DFT results

Co5Mo (P-62m) / mBEEF (remark: doubtful) / net moment 1.07 μB per atom
AlRuTi (I4mm), applied [110]–[001] shear of +6.75% / vdW-DF2 / net moment 0.00 μB per atom